{"formula": "cubic cesium hexafluorosilicate", "sg": "Fm-3m", "case": "(110) facet, 12.5 Å thin film", "xc": "optB88-vdW", "electron affinity [eV]": 1.75}
{"formula": "cubic germanium nitride", "sg": "I-43d", "case": "neutral missing nitrogen atom, calculated in a cell of 28 atoms", "xc": "RPBE", "net spin moment of the cell [μB]": 0.913, "largest spin moment on one atom [μB]": 0.108}
{"formula": "orthorhombic Ta2W3", "sg": "Fmmm", "case": "(010) facet, 6.8 Å thin film", "xc": "DFT-PBEsol", "surface energy [J/m2]": 3.27}
{"formula": "orthorhombic CuH2AsO4", "sg": "Pna21", "case": "neutral missing hydrogen atom (site 2 of 2), calculated in a cell of 32 atoms", "xc": "r²SCAN+D4", "net spin moment of the cell [μB]": 1, "largest spin moment on one atom [μB]": 0.254}
{"formula": "trigonal InGaSb2", "sg": "P3m1", "case": "(11-20) facet, 6.7 Å thin film", "xc": "HSE03", "ionization energy [eV]": 5.18}
{"formula": "orthorhombic K4Ag2SbAs", "sg": "Amm2", "xc": "DFT-PBE", "remark": "doubtful", "mean electronic relative permittivity": 7.132, "long-wavelength refractive index (mean over directions)": 2.671}
{"formula": "Sb2SeTe2", "case": "sheet", "xc": "DFT-HSE06", "remark": "doubtful", "ionization energy [eV]": 5.28}
{"formula": "tetragonal BaCd11", "sg": "I41/amd", "case": "mercury substitutional on cadmium (site 2 of 3), 1 in every 22 substituted", "xc": "DFT-r2SCAN", "substitution energy [eV]": 0.11}
{"formula": "monoclinic AlBN2", "sg": "Cm", "case": "(010) facet, 5.3 Å thin film", "xc": "HSE06@PBE", "electron affinity [eV]": 2.69}
{"formula": "rhombohedral GaInO3", "sg": "R-3", "xc": "DFT-r2SCAN", "theoretical band gap [eV]": 2.38, "observed": "GaInO3 (β-Ga2O3 type, C2/m): band gap 3.3 eV (approximate)"}
{"formula": "wurtzite aluminum arsenide", "sg": "P63mc", "case": "neutral interstitial hydrogen, calculated in a cell of 36 atoms", "xc": "DFT-PBEsol", "remark": "doubtful", "net spin moment of the cell [μB]": 0.228, "largest spin moment on one atom [μB]": 0.012}
{"formula": "NiAs", "case": "(11-20) film, about 7 Å thick, with Co for the outermost Ni", "xc": "DFT-PBEsol", "theoretical band gap [eV]": 0.00}
{"formula": "GeSiO4", "sg": "I41md", "case": "(110) surface, 8.6 Å film", "xc": "DFT-PBE", "ionization energy [eV]": 8.42}
{"formula": "cubic MgIr2O4", "sg": "Fd-3m", "case": "neutral missing oxygen atom, 28-atom simulation cell, with respect to the elemental phases", "xc": "DFT-PBEsol", "defect formation energy [eV]": 2.70}
{"formula": "VTiO4", "sg": "Cmmm", "xc": "DFT-PBE", "volume [Å³/atom]": 10.4}
{"formula": "Co2CuAl", "case": "(001) thin film, thickness t ≈ 8 Å (ordered-cell indices), In substitution at the outermost Al sites", "xc": "DFT-PBEsol", "net moment [μB/atom]": 0.62}
{"formula": "triclinic LiZnPTe3Se", "sg": "P1", "xc": "HSEsol", "remark": "doubtful: the cells may differ in a second way, such as a distortion that only some of them made, so their differences needn't come from the stated change", "theoretical band gap [eV]": 1.16}
{"formula": "CsCl-type ruthenium monosilicide", "case": "(110) facet, 8.3 Å thin film", "xc": "DFT-PBE", "density of states within about 0.2 eV of the Fermi level [states/eV per atom]": 0.438}
{"formula": "rhombohedral ReAg2Cl6", "sg": "R-3", "xc": "r²SCAN+rVV10", "net moment [μB/atom]": 0.33}
{"formula": "PtAs2", "sg": "P-3m1", "xc": "DFT-r2SCAN", "density of states within about 0.2 eV of the Fermi level [states/eV per atom]": 0.414, "mean Fermi velocity [10⁵ m/s]": 10.58}
{"formula": "hexagonal InMnO3", "sg": "P63/mmc", "case": "neutral missing oxygen atom (4-fold site), calculated in a cell of 30 atoms", "xc": "DFT-PBEsol", "remark": "not the ground state", "density of states within about 0.4 eV of the Fermi level [states/eV per atom]": 0.187, "spin polarisation near the Fermi level [%]": 14.44, "net spin moment of the cell [μB]": 22.98, "largest spin moment on one atom [μB]": 3.268}
{"formula": "monoclinic Na5Cl3Br2", "sg": "C2/m", "case": "(100) facet, 9.1 Å thin film", "xc": "DFT-r2SCAN", "remark": "doubtful: it includes the strain energy of another functional's geometry", "surface energy [J/m2]": 0.25}
{"formula": "orthorhombic NbMnP", "sg": "Pnma", "case": "(010) facet, 7.1 Å thin film", "xc": "DFT-PBEsol", "theoretical band gap [eV]": 0.00}
{"formula": "Zr2Sn2SSe7", "sg": "Cm", "case": "sheet, 1 layer", "xc": "DFT (LDA)", "density of states within about 0.2 eV of the Fermi level [states/eV per atom]": 0.211}